First-principles data

| formula | symmetry | system | method | remark | result |
|---|---|---|---|---|---|
| GeSi2N4 | Pm | neutral Ge vacancy (site 2 of 2), 28-atom cell, from the pure elements | PBEsol | - | defect formation energy 9.11 eV |
| Cd2MgSeTe2(11-20) surface | No. 156 | 6.8 Å film | HSE06@PBE | - | IP 6.03 eV |
| delafossite PdCoO2 | No. 166 | - | PBEsol | - | near-Fermi-level density of states (DOS, window half-width ≈ 0.4 eV) 0.330 states/eV per atom |
| Y2OTe2 | No. 187 | - | PBE | - | a-axis length 4.004 Å; lattice parameter c 10.05 Å; density 5.343 g/cm^3; mean NN distance 2.735 Å; shortest interatomic distance 2.312 Å |
| Si5C2Ge3 | R3m | - | rev-vdW-DF2 | - | near-Fermi-level density of states (DOS, window half-width ≈ 0.4 eV) 0.146 states/eV per atom |
| Fe4SbAs3S4 | No. 1 | - | r²SCAN | doubtful: it includes the strain energy of another functional's geometry | ΔEf -0.32 eV/atom |
| CdGa4As4Se | R3m | (11-20) surface, 8.2 Å film | PBE+D3(BJ) | - | IP 5.12 eV |
| ScInAl2N4 | P3m1 | neutral Sc vacancy, 32-atom cell | PBE | doubtful: the moment doesn't fit the electron count, so bands are partly filled on this k-mesh | net spin magnetic moment per cell 1.915 μ_B; highest spin moment of any atom 0.377 μ_B |
| ordered Hf0.5Zr0.5S1.5Te0.5 | No. 156 | As_S defect (site 3 of 3), 3.7% As | rev-vdW-DF2 | - | near-Fermi-level density of states (DOS, window half-width ≈ 0.4 eV) 0.168 states/eV per atom |
| ScHfSi(10-10) surface | No. 194 | 8.1 Å film | PBEsol | - | calculated band gap Eg 0.00 eV |
| Hf3S5Se | R3 | - | LDA | - | hole effective mass (harmonic mean over directions) 0.718 mₑ |
| VSSe | No. 156 | 2D form, 1 layer | PBEsol | doubtful: it includes the strain energy of another functional's geometry | ΔEf -0.81 eV/atom |
| ordered BeZn0.5Cd0.5O2 | No. 6 | - | MACE-MPA-0 (machine-learned potential) | - | incompressibility 141 GPa |
| TiVO4(100) surface | No. 65 | 12.9 Å film | r²SCAN | - | highest spin moment of any atom 1.028 μ_B |
| ordered Ge0.5Si0.5O2(010) surface | No. 14 | 6.6 Å film | r2SCAN+D3(BJ)-ATM | - | calculated minimum direct band gap 3.853 eV |
| Pb6Te2SeS3 | C2/m | - | PET-OMAD-S (machine-learned potential) | - | incompressibility 47 GPa |